DFT results

Formula  Case  Method  Result
gaseous SiH2ClI  name: chloroiodosilane  ωB97M-V//ωB97X-D3(BJ)  I 5p weight in the hole orbital created by vertical ionization 92 %; H 1s weight in the hole orbital created by vertical ionization 7 %; root-mean-square (RMS) radius of the orbital from which the electron is removed in vertical ionization 1.6 Å
gaseous SiFI3  name: fluorotriiodosilane  ωB97M-V//ωB97X-D3(BJ)  I 5p weight in the hole orbital created by vertical ionization 100 %; root-mean-square (RMS) radius of the orbital from which the electron is removed in vertical ionization 2.7 Å